Simulation summary

1. Fe7Ni5 (P4/mmm): r2SCAN, from the optical spectrum Drude plasma frequency 6.76 eV